compound; case; method; shortest bond from adsorbate Cl to surface Zn [Å]; largest change in Si-Cl bond length on adsorption [Å]; largest change in Si-H bond length on adsorption [Å]
SiH₂Cl₂ adsorbed on clean zinc-blende ZnS(110); molecular adsorption, coverage 0.82 nm⁻²; r²SCAN+rVV10; 2.79; 0.018; -0.006